First-principles data

| formula | space group | system | theory | result |
|---|---|---|---|---|
| Cu₂NbZrSi₄ | P4mm, No. 99 | Ti_Zr, 1 in every 4 substituted | r²SCAN | a 3.611 Å; lattice parameter c 8.885 Å; mean dopant–neighbour distance over the 12 closest atoms 2.804 Å; relative change in mean atomic volume -1.460 % |
| Ni3Al | Pmmn | - | SCAN+rVV10 | N(E) within ~0.2 eV of EF 1.222 states/eV per atom |
| Zr3Se | - | (110) film, about 8 Å thick, with Ti for the outermost Zr | r²SCAN | net spin moment 0.48 μB/atom |
| TlSe-type GaInTe₂ | - | substitutional vanadium on the Ga site, 1 in every 8 substituted | PBE0-1/3 | computed maximum bandgap in the neighbourhood of the Fermi energy 1.043 eV; computed E_gap (HOMO-LUMO) 1.043 eV; total spin magnetic moment of the cell 2 μ_B; maximum local spin moment 2.110 μ_B |
| MgLaNiAl | Cmc21 | (110) surface, 7.9 Å film | r2SCAN+rVV10 | WF 4.11 eV |
| AgNaC₂ | P4/mmm, No. 123 | - | GGA-PBEsol | E_f 0.48 eV atom⁻¹ |
| rhombohedral FeLaO₃ | R-3c, No. 167 | Ca_La, 12.5% Ca doping | PBEsol+DMFT | largest paramagnetic-state d-shell local moment at long times 4.533 μ_B; max. instantaneous d moment 4.581 μ_B |
| CuGePS | R3m, No. 160 | - | GGA-PBEsol | N(E) within ~0.2 eV of EF 0.084 states/eV per atom; GH 40.97 GPa; VRH Young's modulus 106.5 GPa; c11 142.7 GPa; c12 66.89 GPa; c13 49.79 GPa |